Calculated properties

A Zn atom (bonded to 5 O; 3.88 Å from the defect) at interstitial H (charge -1; as H on metal; nearest metals Zn at 1.6 Å, Zn at 1.8 Å, In at 2.7 Å, In at 2.7 Å and Zn at 3.2 Å) in amorphous-phase InGaZnO4 was studied in DFT (r2SCAN) (remark: such values missed their lab check; a learned potential made the glass; usually not the lowest form at this charge; includes a lasting rearrangement of the glass), where its zinc-67 quadrupolar coupling C_Q equals 21.5 MHz and its η (EFG) equals 0.79.